DFT results

Calculations on a selenium substitutional on arsenic (SeAs) in zinc-blende AlAs (charge +1, atom: Al with 3 As at 2.44 Å and 1 Se at 2.55 Å, 2.6 Å from the defect) with r²SCAN yield a Bader charge of Al (ground state) of 2.00 e and a change in the Bader charge of Al (from the perfect crystal) of 0.01 e.

With r²SCAN, we obtain for an O atom (bonded to 3 In and 1 Zn; to 2 In and 1 Zn without the defect; 3.81 Å from the defect) at an O vacancy holding one H (charge +1; as H on metal; the missing O was bonded to 4 In; nearest metals In at 2.0 Å, In at 2.5 Å, In at 2.6 Å, In at 3.4 Å and In at 4.2 Å) in amorphous In-Ga-Zn oxide (In:Ga:Zn = 10:1:1) (remark: not checked against measurements; a learned potential made the glass; without the cell's charged background, about 0.2 eV higher per unit of positive charge; with the core hole its sign may differ) an initial-state O 1s binding-energy shift (relative to its element's mean in the defect-free film) of 0.14 eV and an initial-state O 1s binding-energy shift (relative to the same atom without the defect) of 0.12 eV.

With collision theory for hard spheres 5 Å across, we obtain for the homogeneous gas reaction Al(CH3)2Cl + SiHCl → Al(SiHClCH3)(CH3)Cl (bond insertion) (remark: not checked against measurements; no saddle was found, and the real rate may be far lower; may be far slower at low pressure) a log10 of an upper bound on the rate constant in cm³ molecule⁻¹ s⁻¹ (100 °C, high-pressure limit) of -9.4, a log10 of an upper bound on the rate constant in cm³ molecule⁻¹ s⁻¹ (200 °C, high-pressure limit) of -9.4, a log10 of an upper bound on the rate constant in cm³ molecule⁻¹ s⁻¹ (300 °C, high-pressure limit) of -9.4 and a log10 of an upper bound on the rate constant in cm³ molecule⁻¹ s⁻¹ (400 °C, high-pressure limit) of -9.3.

Calculations on an oxygen vacancy next to a sulfur substitutional on oxygen (VO–SO) in monoclinic HfO2 (at O sites with 3 Hf neighbors (average 2.08 Å) and 3 Hf neighbors (average 2.08 Å), spin moment 1 μB in the +1 charge state and 0 μB in the 0 charge state, with the 0 charge state in a metastable structure) with DD-r2SCAN (remark: such values missed their lab check) yield a relaxation energy (charge +1, from the geometry of charge 0) of 0.96 eV, a Huang Rhys factor (charge +1, from the geometry of charge 0) of 34, an effective phonon energy (charge +1, along the +1/0 configuration coordinate) of 22 meV, a relaxation energy (charge 0, from the geometry of charge +1) of 0.88 eV, a Huang Rhys factor (charge 0, from the geometry of charge +1) of 31 and an effective phonon energy (charge 0, along the +1/0 configuration coordinate) of 21 meV.

With GGA-PBEsol, we obtain for the band of the Mo-N stretch of NH2 bonded to Mo (one mode per cell) at the reacting site after the step N-MoF5* + NH3 → N-MoF4(NH2)* + HF (earlier: MoF6 binds at N-H and loses F as HF; one surface proton had also moved) on (0001) face of beta-Si3N4 carrying 6.0 NH2 sites and 6.0 NH sites per nm² (A_cell = 1.5 nm²) (remark: not checked against measurements; the product may have lower forms) an infrared intensity (per cell, field normal to the surface) of 29 km/mol.

With HSE06 on r2SCAN geometries, we obtain for a Zn atom (neighbours O at 1.95, 1.99 and 2.07 Å; nearest metal Ga at 2.84 Å; 1.66 Å from the defect) at an O vacancy (charge +1; the missing O was bonded to 2 Ga and 1 Zn; nearest metals Ga at 1.7 Å, Zn at 1.7 Å, Ga at 2.9 Å, Ga at 3.1 Å and Ga at 3.3 Å) in amorphous indium gallium zinc oxide with an atomic ratio of In:Ga:Zn = 1:4:1 (remark: a learned potential made the glass; this form is never the stable one in HSE06) a net s spin on the atom (in its PAW sphere) of 0.022 electrons, a net p spin on the atom (in its PAW sphere) of 0.021 electrons and a net d spin on the atom (in its PAW sphere) of 0.016 electrons.

Calculations on the ligand transfer F* + HfCl4 → Cl* + HfFCl3, which hands Cl to a top Zn atom (originally bonded to 4 F and 1 O) on fluorinated wz-ZnO(10-10), 11.9 F nm⁻² (A = 1.34 nm² per surface cell) with ωB97M-V//r2SCAN+rVV10 (remark: not checked against measurements; the surface is metastable, as it has a lower form) yield an adsorption energy before reaction (negative if bound) of -2.11 eV, a reaction energy (from the separated reactants to the separated products) of -0.73 eV, a reaction energy (from the separated reactants to the adsorbed products, before desorption) of -2.33 eV and a desorption energy of the gaseous product of 1.61 eV.

Calculations on the cleavage of the Sn–O bond by aqueous HF2⁻ in the Sn(OH)3-OSn(OH)3 cluster model of SnO2 (explicit solvation by 4 further H2O, 1 mol dm⁻³ etchant, mechanism in which the metal first coordinates the new ligand) with LC-ωPBE-D3(BJ)/SMD//B3LYP-D4 (remark: this method missed its lab check; includes the metal's uptake of water; the metal may hold too few waters; forms with a further bridge, which can be much lower, were left out) yield a Gibbs energy of the reactant complex relative to the separated reactants (25 °C) of -93.7 kJ/mol, a Gibbs energy of the first transition state relative to the separated reactants (Sn-F forms and H transfer, 25 °C) of -70.9 kJ/mol, a Gibbs energy of the first intermediate relative to the separated reactants (with the bond whole and a new group other than water on the metal, 25 °C) of -130.2 kJ/mol, a Gibbs energy of the second transition state relative to the separated reactants (Sn-F forms and H transfer, 25 °C) of -89.0 kJ/mol, a Gibbs energy of the second intermediate relative to the separated reactants (with the bond whole and a new group other than water on the metal, 25 °C) of -148.7 kJ/mol and a Gibbs energy of the third transition state relative to the separated reactants (Sn-O breaks, 25 °C) of -94.5 kJ/mol.

Calculations on a magnesium substitutional on aluminum next to a calcium substitutional on lanthanum (MgAl–CaLa) in rhombohedral perovskite AlLaO3 (most stable geometry for each charge state) with HSE (remark: rough, as the host's stress is far from linear; it may have changed its form; not checked against measurements) yield a change in formation energy at +1% strain under uniaxial stress along [100] in the most favourable orientation (charge 0) of -79 meV.

Calculations on Si–O bond cleavage in SiF3-OSi(OH)3 (SiO2 cluster model) by acetic acid in aqueous solution (3 additional explicit water molecules, 1 M etchant, associative mechanism) with PBE0-D3(BJ)/SMD//B3LYP-D4 (remark: this method missed its lab check; the change with temperature is unreliable) yield a log10 of the Eyring rate per bond in s⁻¹ (80 °C, 1 mol/L of etchant) of 3.1.

With HSE06-D3(BJ)//r2SCAN+rVV10, we obtain for the reaction In-O-H* + TiCl4 → In-O-TiCl3* + HCl (next cycle's ligand exchange; following O-H* + InMe3 → O-InMe2* + CH4 and then O-InMe2* + H2O → O-InMe(OH)* + CH4 and then O-InMe(OH)* + H2O → O-In(OH)2* + CH4; the grafted In is bonded to one O and one OH of the surface) on α-cristobalite SiO2(101) surface with 4.9 single silanol groups/nm² (lateral cell size 1.63 nm²) (remark: the starting surface has a lower form) a calculated gap of the thin slab with its surface states (before the step) of 6.17 eV, a highest occupied level of the slab (before the step, relative to vacuum) of -8.52 eV and a lowest unoccupied level of the slab (before the step, relative to vacuum) of -2.35 eV.

With r²SCAN, we obtain for an iridium substitutional on gallium (IrGa) in 3C-GaP (net magnetization 0 μB (q = +2), 1 μB (q = +1)) (remark: this method missed its lab check) a transition level above valence band (+2/+1) of 0.09 eV and a transition level below conduction band (+2/+1) of 1.76 eV.

Calculations on SiCl2I* → SiCl2* + I* on the Sc/Si-terminated ScSi(010) surface (lattice constants c < a < b) with optB88-vdW//rev-vdW-DF2 (remark: the same calculation in rev-vdW-DF2 missed its lab check; further bonds break past the saddle) yield an activation barrier from the adsorbed reactant of 0.08 eV.

Calculations on an In atom (with a share of the trapped electrons; neighbours O at 2.11, 2.18, 2.24, 2.33 and 2.38 Å; nearest metal Ga at 2.65 Å; 1.95 Å from the defect) at an O vacancy with one H 2.9 Å away (charge -1; as H on metal; the missing O was bonded to 2 In, 1 Ga and 1 Zn; the metals nearest to the vacant site are Ga at 1.6 Å, In at 1.9 Å, Zn at 2.3 Å, In at 2.3 Å and Zn at 3.0 Å) in amorphous indium gallium zinc oxide with an atomic ratio of In:Ga:Zn = 2:1:1 with HSE06 on r2SCAN geometries (remark: such values missed their lab check, which had only other elements; a learned potential made the glass; it may ionize in a larger cell; metals trap two of the electrons, and in HSE06 such forms are almost never as stable as charge +1) yield a quadrupole coupling C_Q of ¹¹⁵In of -182 MHz and a field-gradient asymmetry η of 0.52.

Calculations on Hf(NH)I4(a) → HfI4(a) + NH(a), HfN(100), Hf/N termination with optB88-vdW//rev-vdW-DF2 (remark: this method puts whole depositions too far uphill) yield a reaction energy (each species adsorbed separately) of 0.77 eV.

With RPBE//rev-vdW-DF2, we obtain for the surface reaction SiH3CH3(ads) → SiH2CH3(ads) + H(ads) on Co/Si-terminated CoSi(100) initially covered with PF3 at 4.3 per nm² (lateral cell area: 1.17 nm²) an activation barrier from the adsorbed reactant of 0.29 eV, a reverse activation barrier from the separately adsorbed products of 0.08 eV, an energy of the transition state relative to the gas-phase reactant of 0.26 eV and an energy of the transition state less that on the clean surface, both relative to the gas of 0.55 eV.

Calculations on a niobium substitutional on silicon (NbSi) in zinc-blende SiGe (an ordered alloy, charge -1, spin 1, about Td symmetry, nucleus: Ge with 3 Si at 2.38 Å and 1 Nb at 2.53 Å, 2.53 Å from the atom with the most spin, mean of 4 alike) with PBEsol on HSE06 geometries yield a net spin on the atom (in its Voronoi cell) of 0.042 electrons.

Calculations on interstitial oxygen near the HfO2/Si(001) heterointerface (0.5 Å into the amorphous HfO2 from interface 1, the upper (001) face of Si against HfO2, bonded to 1 Hf + 2 Si at charge 0, bonded to 1 Hf + 1 Si at charge -2) with r²SCAN (remark: one site in one model; one charge is only metastable; includes a wider rearrangement of the stack; its rebonding leaves an atom further out short of a bond; not converged with the cell's size; the same calculation in HSE06 missed its lab check) yield a transition level above valence band of Si (-1/-2) of -0.85 eV.

Calculations on migration of the nickel interstitial in cubic NbC (Fm-3m, #225) with PBEsol on r2SCAN geometries (remark: not checked against measurements; the ideal crystal is unstable in this method) yield a migration barrier (in all three dimensions) of 2.61 eV and a solution energy at the highest saddle (against bulk Ni) of 6.44 eV.

Calculations on a calcium substitutional on silicon (CaSi) in 4H-SiC (4H, q = 0, S = 1, Si(k) site, approx. Cs point group) with HSE (remark: such values missed their lab check; not corrected for spin contamination) yield a zero-field splitting D (spin-spin part only) of -1907 MHz and a size of the zero-field splitting E (spin-spin part only) of 515 MHz.

With PBEsol ΔSCF on HSE06 geometries, we obtain for an As atom (bonded to 1 Ga at 2.45 Å, 1 Al at 2.66 Å and 1 In at 2.67 Å; 1.6 Å from the defect's centre; 0.7 Å into the In0.5Ga0.5As from the interface) at an As dangling bond (backed by one Al, one Ga and one In) with added F (charge -1; spin moment 1 μB; 0.3 Å into the In0.5Ga0.5As from the interface) in a stack of Al2O3-covered, arsenic-terminated In0.5Ga0.5As(001) (remark: atoms' shifts narrowly missed their lab check; one small model of the interface; the alloy is an ordered stand-in; the passivant doesn't stay bonded at the defect; the defect has rebonded away from its first site) an initial-state part of the As 3d shift (relative to the mean line inside the In0.5Ga0.5As without the defect) of -0.67 eV and a final-state (screening) part of the As 3d shift (relative to the mean line inside the In0.5Ga0.5As without the defect) of -0.01 eV.

Calculations on the encounter complex for gas-phase conversion of Ti(CH3)2I2 and Al(CH3)3 into Ti(CH3)3I and Al(CH3)2I by ligand exchange (spin singlet) with ωB97X-D3(BJ) yield a Al-I distance (bond that the reaction forms) of 2.91 Å and a Al-I Mayer bond order (bond that the reaction forms) of 0.27.

Calculations on a surface Al atom (bonded to 6 Al, and to Cl of the adsorbate; 0.4 Å above the adsorbate-free surface's top heavy atom; one of 2 alike) beside reacted Cl2 (split into 2 × Cl (on Al)) on pristine Al(111) (areal coverage of 0.91 per square nanometer) with r2SCAN ΔSCF on r2SCAN+rVV10 geometries (remark: its lab check passed, but had no case like this; other products may be lower) yield a core-level Al 2p3/2 binding energy (from the Fermi level, calibrated to one measured line) of 73.01 eV, a core-level Al 2p3/2 binding-energy shift (relative to the substrate's own line) of 0.36 eV, an initial-state part of the Al 2p3/2 shift (relative to the substrate's own line) of 0.28 eV and a final-state (screening) part of the Al 2p3/2 shift (relative to the substrate's own line) of 0.08 eV.

Calculations on the reaction MoH2Cp2* → MoHCp2* + H* on Mo(110) precovered with 10.3 CO per nm² (lateral cell area: 1.75 nm²) with r2SCAN+rVV10//rev-vdW-DF2 (remark: the same calculation in rev-vdW-DF2 missed its lab check on clean surfaces' barriers; any barrier to entering the layer is left out) yield an energy of the transition state relative to the gas-phase reactant of -1.90 eV.